1. Ba₂CaBeO₄ (001) surface [No. 14]: band alignment in G0W0 (on r2SCAN's bands) (remark: about 1.5 eV more on a face of like energy) E_vac − E_VBM (G0W0, lowest-energy surface) 3.29 eV, G0W0 electron affinity -1.86 eV
2. Cd₇(BF₄)₂S₆ (001) surface [No. 81]: band alignment in G0W0 (on r2SCAN's bands) (remark: the crystal distorts in a learned potential) E_vac − E_VBM (G0W0, lowest-energy surface) 10.97 eV, G0W0 electron affinity 8.14 eV
3. zinc cyanamide (110) surface [No. 122]: G0W0@r2SCAN, with the vacuum from r2SCAN E_vac − E_VBM (G0W0, lowest-energy surface) 8.27 eV, one-shot GW electron affinity at the most stable facet 2.64 eV
4. Sr₂AlO₃Cl (001) surface [No. 129]: band alignment in G0W0 (on r2SCAN's bands) E_vac − E_VBM (G0W0, lowest-energy surface) 7.70 eV, one-shot GW electron affinity at the most stable facet 1.24 eV
5. magnesium heptaboride (010) surface [No. 74]: band alignment in G0W0 (on r2SCAN's bands) (remark: from the mean of two faces 0.5 eV apart) E_vac − E_VBM (G0W0, lowest-energy surface) 5.29 eV, G0W0 electron affinity 3.02 eV
6. RbGa₂Al₅O₂N₆ (010) surface [No. 36]: band alignment in G0W0 (on r2SCAN's bands) E_vac − E_VBM (G0W0, lowest-energy surface) 2.02 eV, G0W0 electron affinity -2.74 eV
7. Si₄C₄F (0001) surface [No. 164]: band alignment in G0W0 (on r2SCAN's bands) E_vac − E_VBM (G0W0, lowest-energy surface) 8.28 eV, G0W0 electron affinity 6.04 eV
8. CaO₃ (100) surface [No. 41]: band alignment in G0W0 (on r2SCAN's bands) (remark: about 0.3 eV more on a face of like energy) E_vac − E_VBM (G0W0, lowest-energy surface) 6.77 eV, one-shot GW electron affinity at the most stable facet 0.77 eV
9. La₄Y₂O₉ (20-1) surface [No. 12]: G0W0@r2SCAN, with the vacuum from r2SCAN E_vac − E_VBM (G0W0, lowest-energy surface) 7.06 eV
10. Zn3BeTe4 [P-43m], (110) surface: band alignment in G0W0 (on r2SCAN's bands) E_vac − E_VBM (G0W0, lowest-energy surface) 6.30 eV, G0W0 electron affinity 3.14 eV
11. RbAl₇O₂N₆ (001) surface [No. 119]: band alignment in G0W0 (on r2SCAN's bands) E_vac − E_VBM (G0W0, lowest-energy surface) 2.31 eV, G0W0 electron affinity -3.42 eV
12. RbLaSi₂Te₂O₁₂ (0001) surface [No. 149]: band alignment in G0W0 (on r2SCAN's bands) E_vac − E_VBM (G0W0, lowest-energy surface) 6.78 eV, one-shot GW electron affinity at the most stable facet 0.18 eV
13. Li₈Zn₄GaGe₂VS₁₆ (112) surface [No. 82]: band alignment in G0W0 (on r2SCAN's bands) (remark: from the mean of two faces 0.3 eV apart) E_vac − E_VBM (G0W0, lowest-energy surface) 7.15 eV, G0W0 electron affinity 4.35 eV
14. beryllium carbonate (01-12) surface [No. 152]: band alignment in G0W0 (on r2SCAN's bands) E_vac − E_VBM (G0W0, lowest-energy surface) 10.38 eV, one-shot GW electron affinity at the most stable facet 0.30 eV
15. Ca₃GeO₄(O₂) [No. 62], (100) surface: band alignment in G0W0 (on r2SCAN's bands) E_vac − E_VBM (G0W0, lowest-energy surface) 5.00 eV, one-shot GW electron affinity at the most stable facet -1.07 eV
16. ordered Ba₀.₅Sr₀.₅SiN₂ (100) surface [No. 57]: band alignment in G0W0 (on r2SCAN's bands) E_vac − E_VBM (G0W0, lowest-energy surface) 2.32 eV, G0W0 electron affinity -2.23 eV
17. NaSiBO4 [I-4], (100) surface: band alignment in G0W0 (on r2SCAN's bands) (remark: a learned potential puts a cut that couldn't be used 0.12 J/m² lower) E_vac − E_VBM (G0W0, lowest-energy surface) 11.01 eV, one-shot GW electron affinity at the most stable facet 1.34 eV
18. BaAlON (010) surface [No. 64]: band alignment in G0W0 (on r2SCAN's bands) E_vac − E_VBM (G0W0, lowest-energy surface) 2.54 eV, G0W0 electron affinity -1.06 eV
19. BaHf(BO3)2 [R-3], (10-14) surface: band alignment in G0W0 (on r2SCAN's bands) (remark: about 0.7 eV less on a face of like energy) E_vac − E_VBM (G0W0, lowest-energy surface) 8.34 eV, one-shot GW electron affinity at the most stable facet 0.60 eV
20. AlSbO3 [R-3], (0001) surface: band alignment in G0W0 (on r2SCAN's bands) E_vac − E_VBM (G0W0, lowest-energy surface) 6.58 eV, G0W0 electron affinity 1.59 eV
21. strontium metaborate (001) surface [No. 60]: band alignment in G0W0 (on r2SCAN's bands) E_vac − E_VBM (G0W0, lowest-energy surface) 8.38 eV, one-shot GW electron affinity at the most stable facet 0.05 eV
22. yttrium orthoaluminate (010) surface [No. 62]: G0W0@r2SCAN, with the vacuum from r2SCAN (remark: about 0.3 eV less on a face of like energy) E_vac − E_VBM (G0W0, lowest-energy surface) 8.54 eV, one-shot GW electron affinity at the most stable facet 0.17 eV
23. Sr₄ScAlO₆Cl₂ (001) surface [No. 51]: band alignment in G0W0 (on r2SCAN's bands) E_vac − E_VBM (G0W0, lowest-energy surface) 7.43 eV, one-shot GW electron affinity at the most stable facet 1.08 eV
24. Rb4Y3BiO8 [P63/mmc], (10-11) surface: band alignment in G0W0 (on r2SCAN's bands) (remark: about 0.5 eV more on a face of like energy; a learned potential puts a cut that couldn't be used 0.08 J/m² lower) E_vac − E_VBM (G0W0, lowest-energy surface) 4.82 eV, G0W0 electron affinity 0.30 eV
25. RaBON (11-20) surface [No. 167]: band alignment in G0W0 (on r2SCAN's bands) (remark: about 2.1 eV more on a face of like energy; the crystal distorts in a learned potential) E_vac − E_VBM (G0W0, lowest-energy surface) 2.98 eV, G0W0 electron affinity -1.22 eV
26. Ba₂Sr₂O(O₂)₃ (120) surface [No. 83]: band alignment in G0W0 (on r2SCAN's bands) (remark: a learned potential puts a cut that couldn't be used 0.07 J/m² lower; the crystal distorts in a learned potential) E_vac − E_VBM (G0W0, lowest-energy surface) 4.91 eV, G0W0 electron affinity -0.18 eV
27. BaMoS₄ (001) surface [No. 88]: band alignment in G0W0 (on r2SCAN's bands) E_vac − E_VBM (G0W0, lowest-energy surface) 6.60 eV, G0W0 electron affinity 4.52 eV
28. rhombohedral lanthanum aluminate (11-20) surface [No. 167]: band alignment in G0W0 (on r2SCAN's bands) (remark: about 1.3 eV less on a face of like energy) E_vac − E_VBM (G0W0, lowest-energy surface) 8.03 eV, one-shot GW electron affinity at the most stable facet 2.02 eV
29. MgSc2O4 [Fd-3m], (100) surface: band alignment in G0W0 (on r2SCAN's bands) E_vac − E_VBM (G0W0, lowest-energy surface) 7.40 eV, one-shot GW electron affinity at the most stable facet 0.58 eV
30. AcSiSe₃ (011) surface [No. 14]: band alignment in G0W0 (on r2SCAN's bands) E_vac − E_VBM (G0W0, lowest-energy surface) 6.13 eV, G0W0 electron affinity 2.41 eV
31. Cd₇S₆Cl₂ (001) surface [No. 115]: band alignment in G0W0 (on r2SCAN's bands) E_vac − E_VBM (G0W0, lowest-energy surface) 8.16 eV, G0W0 electron affinity 5.50 eV
32. SnSiS₃ (001) surface [No. 1]: band alignment in G0W0 (on r2SCAN's bands) E_vac − E_VBM (G0W0, lowest-energy surface) 6.16 eV, G0W0 electron affinity 3.17 eV